Simulation summary

Zn0.42Sn0.31Ga0.22In0.05O1.445 glass; r²SCAN+rVV10 (remark: a learned potential made the glass; this method failed its lab check; its conductivities tend to be low); Allen–Feldman κ at 100 K 0.464 W/m·K; Allen–Feldman κ at 150 K 0.612 W/m·K; Allen–Feldman κ at 200 K 0.712 W/m·K; Allen–Feldman κ at 250 K 0.780 W/m·K; Allen–Feldman κ at 400 K 0.886 W/m·K; Allen–Feldman κ at 500 K 0.918 W/m·K
La0.53Ti0.35Y0.12O1.675 glass; r²SCAN (remark: a learned potential made the glass); εs 24.328